Computed values

With r2SCAN+U, we obtain for triclinic magnesium vanadium oxide MgV₂O₄ (space group P1̄, triclinic) a shear elastic modulus of 85.1 GPa, an elastic modulus of 214 GPa, a ν of 0.26, a theoretical density of 4.29 g/cm3, a bulk modulus of elasticity of 146 GPa and an elastic anisotropy (universal index) of 0.33. Experiment gives MgV2O4 (spinel, Fd-3m) a density of 4.246 g/cm³ (X-ray density).